Computed values

optB88-vdW//rev-vdW-DF2 run on the reaction cyclo[C(CHCH3)CHCHCHCH]* → cyclo[C(CHCH2)CHCHCHCH]* + H* on Rh(211) (remark: not checked against measurements) finished: ΔE_rxn (species adsorbed separately) = -0.28 eV
rev-vdW-DF2 run on Mo–ring bond cleavage in Mo(cyclo[CCHCHCHCHCH])(CO)3* on Mo(110) to give adsorbed Mo(CO)3 and adsorbed cyclo[CCHCHCHCHCH] (remark: this method puts whole depositions too far uphill) finished: ΔE_rxn (species adsorbed separately) = -0.40 eV
optB88-vdW//rev-vdW-DF2 run on formation of adsorbed atomic Al and adsorbed N(CH3)3 from Al(N(CH3)3)* on Ru(0001) (remark: this method puts whole depositions too far uphill) finished: ΔE_rxn (species adsorbed separately) = 0.30 eV
optB88-vdW//rev-vdW-DF2 run on the reaction Ir(CH2CHCCH2)(Cp)* → Ir(Cp)* + CH2CHCCH2* on Ir(211) (remark: this method puts whole depositions too far uphill) finished: ΔE_rxn (species adsorbed separately) = -0.37 eV
r2SCAN+rVV10 run on amorphous SiO2 with 4.1 OH/nm², reaction O-H* + Hf(NMe2)4 → O-Hf(NMe2)3* + HNMe2 (Hf(NMe2)4 = tetrakis(dimethylamido)hafnium) at a full inhibitor layer of trimethoxy(phenyl)silane (bound by SiPh(OMe)3 + H* → SiC8H11O2* + CH4O; 2.1 per nm²), less one molecule per cell,, 1.45 nm² supercell (remark: not checked against measurements; one patch of a glass that a learned potential made; the reference layer relaxed to a lower form; the slab has a lower form) finished: reaction energy to the adsorbed products, relative to the separated reactants = -2.25 eV, overall energy change of reaction from isolated reactants to isolated products = -1.53 eV
optB88-vdW//r2SCAN+rVV10 run on amorphous HfO2 with 6.7 OH per nm², reaction Hf(NMe2)4 → HfC8H24N4(H)* (in which the surface's O-H bond parts, with what it took from the surface in brackets; Hf(NMe2)4 = tetrakis(dimethylamido)hafnium) at a full inhibitor layer of butanethiol (bound by BuSH + OH* → C4H9S* + H2O; 3.3 per nm²), 1.19 nm² cell (remark: not checked against measurements; one patch of a glass that a learned potential made) finished: reaction energy to the adsorbed products, relative to the separated reactants = -1.86 eV
rev-vdW-DF2//r2SCAN+rVV10 run on clean W(110), reaction [C6H5N]H* + HfCp2Cl2 → [C6H5N]Hf(C5H5)2Cl* + HCl (HfCp2Cl2 = dichlorobis(cyclopentadienyl)hafnium) at a full inhibitor layer of aniline (bound by aniline → C6H6N* + ½ H2; 2.0 per nm²), 1.48 nm² supercell (remark: not checked against measurements) finished: reaction energy to the adsorbed products, relative to the separated reactants = -0.04 eV, overall energy change of reaction from isolated reactants to isolated products = 0.25 eV